DFT results

Compound & Symmetry & System & Functional & Result \\
\hline
Mg$_{3}$In$_{2}$S$_{6}$ (magnesium indium sulfide) & No. 146 & - & r2SCAN+rVV10 with the gap of HSE06, with independent particles & highest principal long-wave refractive index 2.14; energy of the single oscillator that stands for its dispersion 6.7 eV \\
ZnCuAgSiTe$_{4}$ & No. 82 & - & r2SCAN & volume 28.2 Å³ per atom \\
AgZnGaTe$_{3}$ (silver zinc gallium telluride) & No. 20 & - & r2SCAN+rVV10 & energy of formation -0.37 eV per atom \\
NaBa$_{2}$O (sodium barium oxide) & No. 67 & - & r2SCAN+rVV10, with independent particles & film's extinction coefficient k at 248 nm 0.63; film's refractive index n at 248 nm 1.16 \\
melilite-type MgSr$_{2}$Ge$_{2}$O$_{7}$ & - & - & r2SCAN & highest vibration at Γ, without the longitudinal shift 861 cm⁻¹; strongest Raman line between 120 and 400 cm⁻¹ 245 cm⁻¹; scattering efficiency of the strongest Raman line between 120 and 400 cm⁻¹ 30.2 10⁻⁹ per cm and steradian; share of the strongest Raman line between 120 and 400 cm⁻¹ in the spectrum's area 15 %; scattering efficiency of all the Raman lines between 120 and 400 cm⁻¹, longitudinal ones aside 60.5 10⁻⁹ per cm and steradian \\
K$_{2}$CuP (potassium copper phosphide) & No. 63 & - & HSE06 & energy of formation -0.40 eV per atom \\
YRh4Ge2 & Pnma & - & r2SCAN & density 9.86 g/cm³; energy above competing phases -10 meV/atom; cohesive energy 5.60 eV/atom; states at Fermi level 0.37 per eV per atom \\
Al$_{2}$Ge$_{2}$O$_{7}$ & No. 15 & - & Boltzmann equation in the hybrid HSE06 & share of the lattice thermal conductivity that is tunnelling between modes at 300 K by the Boltzmann equation in HSE06 4.38 %; ratio of the best direction's lattice thermal conductivity to the worst's at 300 K by the Boltzmann equation in HSE06 1.07; lattice thermal conductivity in its worst direction at 300 K by the Boltzmann equation in HSE06 12.21 W/(m K); mean width of the phonons, as a share of their frequency, at 300 K by the Boltzmann equation in HSE06 1.23 %; mean lattice thermal conductivity in HSE06 at 300 K 12.73 W/(m K) \\
Zn2TeS & R3m & temperature: 300, grain: 20, mass of: Zn, mass: 24.3 & Boltzmann equation in r2SCAN+rVV10, with Zn's mass set to 24.3 & share of the lattice thermal conductivity that is tunnelling between modes at 300 K by the Boltzmann equation in r2SCAN, with one element's mass changed 0.75 %; share of the heat-carrying phonons' scattering that is by four-phonon collisions at 300 K by the Boltzmann equation in r2SCAN, with one element's mass changed 14.4 %; free path beyond which half of the heat is carried at 300 K by the Boltzmann equation in r2SCAN, with one element's mass changed 71.6 nm; lattice thermal conductivity along a at 300 K by the Boltzmann equation in r2SCAN, with one element's mass changed 14.47 W/(m K); lattice thermal conductivity along b at 300 K by the Boltzmann equation in r2SCAN, with one element's mass changed 14.47 W/(m K); lattice thermal conductivity along c at 300 K by the Boltzmann equation in r2SCAN, with one element's mass changed 11.13 W/(m K) \\
Bi$_{7}$Ta$_{3}$O$_{18}$ (bismuth tantalum oxide) & No. 12 & - & Meep, on r2SCAN with the gap of HSE06 & efficiency of a flat lens's zone at 532 nm 53.4 % \\
Pd$_{5}$Se$_{4}$ (palladium selenide) & No. 14 & (10$\bar{1}$) face & r2SCAN & work function 5.26 eV \\
Cd$_{2}$TeSe & No. 160 & (01$\bar{1}$8) face & r2SCAN+rVV10 & surface energy 0.40 J/m² \\
Sc2Cu5Ga3 & R-3m & - & r2SCAN & bulk modulus 114 GPa \\
LuMnGe$_{2}$ (lutetium manganese germanide) & No. 65 & - & r2SCAN & bulk modulus 81 GPa \\
Ca$_{2}$ZrO$_{4}$ (calcium zirconium oxide) & No. 55 & - & Boltzmann equation in r2SCAN & share of the lattice thermal conductivity that is tunnelling between modes in r2SCAN at 300 K 5.11 %; ratio of the best direction's lattice thermal conductivity to the worst's at 300 K by the Boltzmann equation in r2SCAN 2.07; lattice thermal conductivity in its worst direction at 300 K by the Boltzmann equation in r2SCAN 6.44 W/(m K); mean width of the phonons, as a share of their frequency, in r2SCAN at 300 K 2.0 %; mean lattice thermal conductivity at 300 K by the Boltzmann equation in r2SCAN 8.86 W/(m K) \\
CdBiAs & P1 & - & r2SCAN+rVV10 & energy of formation 0.06 eV per atom \\